Relaxed structures from a DFT study of interstitial O near the interface of amorphous SiO2 on amorphous InGaZnO4 (model 2)

They can include metastable forms and reference structures, such as a clean host or a free molecule. Learned potentials proposed many of the starting structures, and made any amorphous part.

A periodic cell (Ga40In40O301Si70Zn40, charge -2), relaxed in HSE06:
491
Lattice="11 11 0 -11 11 0 0 0 26.7144" pbc="T T T"
In -2.692 5.701 0.024
In -2.872 16.442 0.003
O 1.296 17.947 0.009
In -0.007 9.069 0.099
O 3.578 9.087 0.13
O 7.011 12.383 0.105
In 0.017 20.22 0.071
Zn -1.936 12.11 0.158
Zn 9.085 12.299 0.198
O -3.766 12.392 0.176
O -3.74 3.87 0.478
Zn -0.143 3.644 0.631
Zn -0.277 14.476 0.591
O 6.719 6.84 0.697
O -4.315 6.861 0.74
O -3.949 14.809 0.719
O -6.049 12.807 0.762
O 6.856 9.417 0.869
Zn 5.93 11.077 0.923
O -4.139 9.432 0.97
O -1.176 10.568 1.045
O 9.795 10.695 0.969
Zn -5.05 11.162 0.996
Ga -8.394 10.52 1.102
Ga 2.584 10.569 1.1
Zn 2.67 7.604 1.206
Zn 2.694 18.633 1.252
O -1.113 18.998 1.338
O -1.169 7.84 1.386
Zn -7.75 13.312 1.484
O 3.964 6.286 1.686
Zn 2.398 13.628 1.722
Zn -0.087 17.419 1.698
O -1.398 2.497 1.751
O 1.506 9.244 1.815
O -6.701 10.511 1.838
O 4.278 11.06 1.782
O 3.968 17.329 1.76
O 1.45 20.22 1.805
O -1.344 13.487 1.912
O 1.037 15.151 1.936
O -2.058 5.354 2.039
O -1.877 16.394 1.975
O 0.812 4.54 2.092
O 1.687 11.921 2.139
O -9.129 11.991 2.069
Zn -0.302 0.849 2.337
Zn -0.183 6.424 2.26
In -2.444 9.228 2.294
In 8.556 9.262 2.258
Zn -0.402 11.753 2.453
In -3.055 3.466 2.583
In 5.748 6.636 2.56
In -5.245 6.662 2.625
In -3.091 14.403 2.63
O 1.38 17.819 2.945
O 1.564 6.94 2.96
O 3.555 14.421 2.966
In 2.815 5.278 3.125
O -7.612 14.318 3.107
In 2.83 16.326 3.235
O 7.465 7.688 3.379
O 6.642 13.062 3.37
O -3.517 7.651 3.478
Ga 4.587 10.314 3.47
O 8.948 10.851 3.51
O -4.366 13.052 3.523
Ga 1.668 8.658 3.629
Ga -6.425 10.147 3.578
O -2.055 10.819 3.571
O -4.174 16.119 3.625
Ga 1.537 19.557 3.635
O -4.236 5.09 3.679
O 3.563 8.82 3.743
In 0.055 14.603 3.682
Ga -2.396 17.076 3.709
In 0.133 3.647 3.805
Ga -2.476 6.018 3.786
O -7.561 8.712 3.834
O 6.377 10.235 3.762
O -4.623 10.174 3.878
Zn 4.841 13.457 4.009
O 0.241 1.659 4.129
Zn -8.993 11.866 4.11
Zn -6.176 13.434 4.073
Zn 1.951 11.86 4.264
O 0.206 12.669 4.256
O -1.81 4.064 4.372
O 4.464 6.277 4.399
O -0.892 6.7 4.4
Ga 7.408 11.692 4.379
O -1.791 15.124 4.372
O -7.098 11.618 4.498
Ga -3.625 11.651 4.473
O 3.89 11.68 4.497
O 4.438 17.273 4.461
O 0.955 10.054 4.628
O 0.917 21.03 4.594
O -1.108 17.903 4.666
O 1.55 4.683 5.117
Zn 6.909 8.684 5.077
Zn 10.152 11.163 5.07
O 1.537 15.638 5.051
Zn -4.103 8.677 5.161
Zn -0.88 11.141 5.152
Ga -5.208 16.182 5.291
Ga 5.742 16.165 5.339
Ga 3.74 7.733 5.436
Ga -7.334 7.73 5.493
O 1.808 7.826 5.572
O 8.655 12.364 5.617
O -6.384 14.702 5.63
O 4.576 14.674 5.612
O 1.724 18.778 5.589
O -2.356 12.354 5.679
O -6.003 9.033 5.999
O 5.046 9.038 5.971
Ga 2.807 3.671 6.129
In 0.286 6.361 6.078
O 6.641 6.75 6.145
O -2.692 9.583 6.145
O 8.26 9.606 6.129
Ga 2.764 14.645 6.12
In 0.206 17.346 6.114
O -4.372 6.75 6.173
O -4.832 11.977 6.314
O 6.177 12.002 6.256
O 2.385 12.83 6.31
O -8.586 12.856 6.305
In -1.977 3.268 6.367
O -3.94 4.251 6.418
In -1.95 14.27 6.371
O -3.912 15.248 6.39
Ga 1.082 20.506 6.447
Ga 1.124 9.503 6.469
In -6.713 11.108 6.532
In 4.332 11.09 6.512
O 0.008 0.024 6.881
O 0.015 10.988 6.933
O 3.954 6.73 7.042
O -1.443 5.334 7.1
O 3.928 17.719 7.071
Zn 7.87 11.396 7.242
O -1.446 16.293 7.186
Ga -3.255 5.816 7.329
O -8.325 9.917 7.28
O 2.713 9.934 7.284
Zn -3.139 11.413 7.313
Zn -4.832 13.737 7.258
Zn 6.16 13.714 7.265
Ga -3.252 16.813 7.311
Ga 0.914 1.524 7.381
O -0.127 3.033 7.362
Ga 0.902 12.508 7.412
O -0.129 14.016 7.416
Zn -5.47 7.772 7.505
Zn 5.562 7.776 7.485
O -0.112 8.359 7.467
O -0.134 19.386 7.492
Ga -1.927 8.857 7.596
Ga -1.953 19.853 7.559
O 2.824 4.152 7.898
O 2.803 15.133 7.888
O -2.941 13.304 8.142
O 8.063 13.289 8.119
O 1.059 6.123 8.172
O 1.041 17.117 8.195
Ga 2.963 5.981 8.36
O -2.765 7.414 8.364
Ga 2.933 16.957 8.375
O -2.788 18.419 8.351
Zn -0.076 4.556 8.559
O -6.606 11.628 8.619
O 4.427 11.634 8.604
Zn -0.075 15.54 8.618
O -2.622 10.132 8.813
O 8.38 10.137 8.789
Zn -7.673 13.533 8.867
Zn 3.329 13.518 8.86
O -5.589 14.09 9.008
O 5.414 14.092 9.008
O -3.824 5.287 9.076
O -5.589 8.745 9.088
O 5.424 8.74 9.077
O -9.362 12.492 9.08
O 1.647 12.468 9.103
O -3.83 16.288 9.066
Ga 0.652 7.829 9.227
In -7.467 9.716 9.174
In 3.562 9.722 9.174
Ga 0.636 18.84 9.23
O 2.559 7.768 9.564
O 2.548 18.764 9.58
Ga -2.392 2.713 9.794
O 4.143 5.769 9.828
Ga -2.297 6.204 9.822
Ga -2.396 13.721 9.814
O 4.134 16.759 9.825
Ga -2.311 17.206 9.816
Ga -5.357 15.678 9.913
Ga 5.64 15.678 9.913
Zn -1.167 10.594 10.04
Zn 9.836 10.593 10.012
O -1.508 4.405 10.124
O 0.479 9.575 10.072
O 0.488 20.587 10.068
O -1.048 1.526 10.205
O -1.054 12.525 10.227
O -1.528 15.409 10.168
O -0.678 7.083 10.253
In -3.952 8.994 10.278
In 7.068 9.004 10.252
O -0.698 18.096 10.252
In -5.705 12.369 10.394
In 5.301 12.374 10.396
Ga 0.686 2.004 10.531
Ga 0.685 12.995 10.544
O 3.709 13.649 10.848
O 1.052 3.79 10.927
O -7.29 13.645 10.855
O 1.037 14.79 10.92
Ga 3.663 7.085 11.144
O -7.532 10.557 11.07
O 3.473 10.559 11.067
O -3.647 13.175 11.107
O 7.365 13.172 11.099
Ga 3.66 18.087 11.14
O -3.139 7.161 11.178
O -3.15 18.166 11.179
O -4.901 10.656 11.296
O 6.099 10.654 11.286
O -2.282 9.753 11.542
O 8.723 9.759 11.526
Ga 2.758 3.9 11.689
Ga 2.746 14.898 11.679
O -5.079 15.767 11.748
O 5.921 15.762 11.745
In -9.445 10.107 11.756
In 1.561 10.103 11.752
Zn -0.419 4.691 11.899
O -5.741 7.857 11.895
O 5.251 7.858 11.91
Zn -0.442 15.682 11.923
O 0.912 1.098 12.109
O 0.923 12.093 12.122
In -1.357 7.96 12.242
In -1.365 18.961 12.242
O 2.978 5.676 12.26
O 2.671 8.257 12.295
O 2.976 16.672 12.251
O 2.679 19.259 12.309
In -3.359 11.428 12.417
In 7.635 11.416 12.417
In -6.618 9.642 12.739
In 4.385 9.644 12.744
Zn -4.094 14.402 12.678
Zn 6.921 14.401 12.667
In -4.334 6.438 12.756
In -4.338 17.445 12.764
O -0.256 6.313 12.854
O -0.261 17.315 12.854
Zn 1.435 7.043 13.185
Zn 1.434 18.035 13.173
O 0.286 9.057 13.317
O 0.274 20.067 13.305
O 2.646 3.408 13.465
O -4.797 12.824 13.496
O 6.197 12.836 13.487
O 2.631 14.406 13.456
O -0.654 3.449 13.612
O -2.923 4.719 13.563
O -0.665 14.448 13.636
O -2.932 15.718 13.578
O -2.862 7.582 13.825
O -8.594 10.496 13.811
O 2.431 10.473 13.812
O -2.862 18.585 13.842
In 0.976 2.115 13.874
O 8.911 11.632 13.911
O -2.04 11.695 13.87
In 0.966 13.117 13.889
O -5.443 10.466 14.184
O 5.573 10.479 14.18
In 3.468 5.095 14.274
In 3.476 16.082 14.259
O -5.715 6.207 14.421
O 5.279 6.214 14.435
Si 1.127 9.845 14.492
Si 1.109 20.851 14.487
Si -1.815 4.079 14.58
Si -1.835 15.068 14.602
Si -5.388 11.974 14.749
Si 5.615 11.988 14.745
O -10.863 11.046 15.03
O 0.158 11.054 15.012
O 2.162 6.497 15.089
O 2.167 17.485 15.061
Si 9.504 10.926 15.194
Si -1.48 10.961 15.154
O -6.828 12.55 15.231
O 4.167 12.541 15.231
O -2.032 9.471 15.348
Si -2.846 8.096 15.353
O 9.004 9.421 15.425
Si -2.854 19.069 15.382
O -2.657 2.997 15.45
O -2.7 13.998 15.468
O -6.979 8.215 15.617
O 4.016 8.222 15.641
O 1.643 2.454 15.725
O -1.127 5.001 15.749
Si -5.703 7.226 15.712
Si 5.291 7.229 15.729
O 1.65 13.448 15.739
O 1.429 19.893 15.744
O -4.406 8.142 15.811
O 6.579 8.158 15.815
O 1.43 8.906 15.767
O -1.144 15.97 15.784
O -4.404 12.103 16.045
O 6.59 12.148 16.045
Si 2.512 18.746 16.029
Si 2.51 7.755 16.063
Si -7.832 13.414 16.126
Si 3.175 13.408 16.137
O 3.87 3.989 16.167
O 3.881 14.982 16.157
O -2.148 7.21 16.487
O 9.157 11.736 16.54
O -1.818 11.751 16.511
Si -3.027 12.814 16.506
Si 7.982 12.835 16.501
O -2.232 18.135 16.523
O -5.903 6.215 16.961
O 5.09 6.215 16.976
Si -1.593 5.824 17.064
Si -1.614 16.778 17.107
Si 4.667 4.728 17.431
Si 4.649 15.74 17.426
O 2.537 7.48 17.639
O 2.528 18.454 17.599
O -7.831 12.938 17.656
O 3.194 12.944 17.673
O -5.05 14.879 17.809
O -2.75 5.05 17.883
O 5.919 14.896 17.864
O -3.059 13.348 18.027
O 7.955 13.412 18.009
O -2.706 15.977 17.989
O -0.445 6.184 18.145
O -0.444 17.178 18.147
O 0.727 0.8 18.374
O 0.795 11.757 18.418
Si -3.596 3.834 18.508
Si -3.609 14.764 18.543
O 3.624 15.83 18.641
O 3.688 4.78 18.683
Si 2.063 12.741 18.8
Si -8.992 12.767 18.758
Si 2.574 18.901 19.148
O 1.403 3.189 19.223
Si 2.599 7.865 19.207
O -1.162 20.789 19.223
O -8.022 9.446 19.338
O -1.096 9.766 19.254
O 1.44 14.147 19.289
O 3.011 9.402 19.462
Si 10.839 11.055 19.523
Si -0.103 11.032 19.569
Si -0.147 6.531 19.706
Si -0.136 17.541 19.701
O 1.161 7.466 19.8
O 1.144 18.511 19.76
O -8.131 12.057 19.935
O 3.695 6.999 19.999
O 2.942 12.027 19.962
O 3.655 18.053 19.978
O -3.612 3.909 20.112
O -3.715 14.769 20.142
Si 3.792 16.463 20.129
Si 3.801 5.406 20.18
O -1.06 1.138 20.342
O -1.026 12.123 20.347
O -1.294 7.429 20.426
Si -8.455 10.563 20.442
O -1.284 18.438 20.421
O 0.075 5.112 20.469
O -10.048 10.457 20.541
Si 2.596 10.556 20.529
O 0.134 16.132 20.475
Si 1.228 3.978 20.626
Si -1.69 8.99 20.597
O 0.999 10.482 20.633
Si -1.688 19.999 20.583
Si 1.273 14.987 20.663
O 5.254 16.247 20.685
O -3.28 9.059 20.939
O -5.798 16.127 20.85
O 2.592 4.76 21.013
O 7.729 9.049 20.954
O 2.655 15.76 21.023
Si -4.49 4.507 21.338
Si -4.505 15.373 21.43
O 0.968 2.842 21.731
O -1.155 9.974 21.824
O 9.855 9.986 21.808
Si -1.58 11.583 21.782
Si 9.43 11.598 21.793
O 1.002 13.887 21.809
O -7.827 10.35 21.875
O -3.195 11.54 21.861
O 7.811 11.532 21.903
O 3.239 10.409 21.974
O -3.592 16.481 22.137
O -3.681 5.588 22.182
O -5.341 9.936 22.224
Si -3.752 10.028 22.19
Si 7.297 10.001 22.226
O 5.93 14.311 22.237
O 5.707 9.861 22.311
O -4.984 14.21 22.42
O -0.935 1.536 22.937
Si -6.639 10.586 22.923
O -0.945 12.511 22.928
Si 4.463 10.621 22.986
Si 0.47 2.332 23.174
O -6.333 12.123 23.234
O 4.909 12.143 23.215
Si 0.467 13.261 23.19
O -1.473 4.984 23.375
O -2.179 7.423 23.391
O -1.374 15.961 23.377
O -2.153 18.371 23.352
Si -2.793 5.921 23.491
Si -2.734 16.854 23.452
Si 5.35 13.64 23.562
O -3.194 9.723 23.683
O 7.909 9.704 23.699
Si -5.793 13.582 23.673
O 1.395 12.211 24.014
O -9.596 12.33 24.037
O -7.133 14.455 24.026
O 0.485 3.627 24.12
O 3.995 14.346 24.147
O 0.744 6.237 24.189
O -7.102 9.804 24.238
O 0.448 14.457 24.251
Si -0.28 4.995 24.444
Si -2.166 8.687 24.408
O 4.029 10.033 24.41
O 0.912 16.961 24.357
Si -2.089 19.618 24.387
Si -0.265 15.864 24.518
O 3.113 7.556 24.667
O 6.488 13.756 24.712
O -3.521 16.554 24.794
O 3.181 18.265 24.805
O -0.654 20.127 24.847
O -3.545 5.645 24.86
O -0.765 9.248 24.889
O -4.84 13.5 24.957
Si 1.93 6.592 25.24
Si -7.049 8.613 25.309
O 5.58 8.262 25.443
Si 4.027 8.72 25.35
Si 2.056 17.29 25.454
Si 3.448 3.821 25.555
O -5.474 8.338 25.55
Si 1.242 12.253 25.645
Si 1.303 1.447 25.671
O 2.557 5.157 25.661
Si 3.508 14.47 25.68
O -2.884 8.153 25.787
O -2.824 19.114 25.753
O 2.81 15.895 25.909
O -0.801 4.981 25.997
O -0.88 15.854 26.036
O -0.129 2.012 26.183
O 2.459 2.576 26.166
O 1.583 10.804 26.244
O -0.165 12.809 26.205
O 2.423 13.334 26.211
O -9.421 10.978 26.279
Si 6.392 13.828 26.333
O -6.246 14.944 26.445
O 1.285 7.313 26.528
Si 6.769 8.185 26.517
Si -4.276 8.239 26.6
Si -4.958 13.714 26.617
O 4.794 14.105 26.628
O -7.712 9.031 26.689
